Simulation summary

Compound, Space group, Theory, Formation energy [eV/atom]
SnGe4Te5, Cm, DFT (PBE), -0.12
Pt6Li6Zn2SnGe, Fmm2, DFT (LDA), -0.49